DFT results

A randomly mixed alloy of In₀.₇₅Rh₀.₂₅N (P6₃mc) was studied in r2SCAN meta-GGA, where its mean separation between nearest-neighbor indium and nitrogen atoms equals 2.18 angstrom and its mean separation between nearest-neighbor rhodium and nitrogen atoms equals 2.02 angstrom.
Within r2SCAN+U, a randomly mixed alloy of Ta₂V₀.₅Ni₀.₅O₆ (P4₂/mnm) is found to have a mean separation between nearest-neighbor vanadium and oxygen atoms of 2.12 angstrom and a mean separation between nearest-neighbor nickel and oxygen atoms of 2.09 angstrom.
Within r2SCAN meta-GGA, a randomly mixed alloy of (La₀.₇₅Y₀.₂₅)₂BiO₂ (I4/mmm) is found to have a mean separation between nearest-neighbor lanthanum and oxygen atoms of 2.37 angstrom and a mean separation between nearest-neighbor yttrium and oxygen atoms of 2.24 angstrom.
Within r2SCAN meta-GGA, a randomly mixed alloy of Y₀.₇₅In₀.₂₅TaO₄ (P2/c) is found to have a mean separation between nearest-neighbor yttrium and oxygen atoms of 2.29 angstrom and a mean separation between nearest-neighbor indium and oxygen atoms of 2.20 angstrom.
Within r2SCAN meta-GGA, a randomly mixed alloy of V₀.₂₅Mg₀.₇₅B₂ (P6/mmm) is found to have a mean separation between nearest-neighbor vanadium and boron atoms of 2.40 angstrom and a mean separation between nearest-neighbor magnesium and boron atoms of 2.45 angstrom.
Within r2SCAN+U, a randomly mixed alloy of LaTi₀.₃₇₅Sc₀.₆₂₅O₃ (Pnma) is found to have a mean separation between nearest-neighbor titanium and oxygen atoms of 2.06 angstrom and a mean separation between nearest-neighbor scandium and oxygen atoms of 2.10 angstrom.
Within r2SCAN+rVV10, a random alloy of Pb0.378Mg0.622Se (Fm-3m) is found to have a mean separation between nearest-neighbor lead and selenium atoms of 3.00 angstrom and a mean separation between nearest-neighbor magnesium and selenium atoms of 2.81 angstrom.
A randomly mixed alloy of Hf₂Ge₀.₇₅Ni₀.₂₅ (I4/mcm) was studied in r2SCAN meta-GGA, where its mean separation between nearest-neighbor hafnium and germanium atoms equals 2.81 angstrom, its mean separation between nearest-neighbor hafnium and nickel atoms equals 2.78 angstrom, its mean separation between nearest-neighbor germanium atoms equals 2.69 angstrom, its mean separation between nearest-neighbor germanium and nickel atoms equals 2.58 angstrom and its mean separation between nearest-neighbor nickel atoms equals 2.49 angstrom.
A randomly mixed alloy of CdSTe (Te fraction 0.25) (P6₃mc) was studied in r2SCAN+rVV10, where its mean separation between nearest-neighbor cadmium and sulfur atoms equals 2.55 angstrom and its mean separation between nearest-neighbor cadmium and tellurium atoms equals 2.78 angstrom.
A randomly mixed alloy of ZrSe₀.₃₃₃S₂.₆₆₇ (P2₁/m) was studied in r2SCAN+rVV10, where its mean separation between nearest-neighbor zirconium and selenium atoms equals 2.74 angstrom, its mean separation between nearest-neighbor zirconium and sulfur atoms equals 2.67 angstrom, its mean separation between nearest-neighbor selenium atoms equals 2.34 angstrom, its mean separation between nearest-neighbor selenium and sulfur atoms equals 2.21 angstrom and its mean separation between nearest-neighbor sulfur atoms equals 2.07 angstrom.
Within r2SCAN+rVV10, a randomly mixed alloy of Mo₀.₅Nb₀.₅Se₂ (R3m) is found to have a mean separation between nearest-neighbor molybdenum and selenium atoms of 2.54 angstrom and a mean separation between nearest-neighbor niobium and selenium atoms of 2.58 angstrom.
Within r2SCAN meta-GGA, a randomly mixed alloy of Ba(Fe₀.₇₅Ir₀.₂₅)₂P₂ (I4/mmm) is found to have a mean separation between nearest-neighbor iron and phosphorus atoms of 2.29 angstrom and a mean separation between nearest-neighbor iridium and phosphorus atoms of 2.33 angstrom.
A randomly mixed alloy of NiTi₀.₂₅Mn₀.₇₅O₃ (R3̄) was studied in r2SCAN+U, where its mean separation between nearest-neighbor titanium and oxygen atoms equals 1.96 angstrom and its mean separation between nearest-neighbor manganese and oxygen atoms equals 1.91 angstrom.
A random alloy of Ca0.1Sr0.9MoO4 (I41/a) was studied in r2SCAN meta-GGA, where its mean separation between nearest-neighbor calcium and oxygen atoms equals 2.51 angstrom and its mean separation between nearest-neighbor strontium and oxygen atoms equals 2.59 angstrom.
Within r2SCAN+U, a randomly mixed alloy of Fe₀.₅In₀.₅PO₄ (Cmcm) is found to have a mean separation between nearest-neighbor iron and oxygen atoms of 2.05 angstrom and a mean separation between nearest-neighbor indium and oxygen atoms of 2.16 angstrom.
Within r2SCAN+U, a randomly mixed alloy of Ni₀.₇₅Fe₀.₂₅WO₄ (P2/c) is found to have a mean separation between nearest-neighbor nickel and oxygen atoms of 2.07 angstrom and a mean separation between nearest-neighbor iron and oxygen atoms of 2.11 angstrom.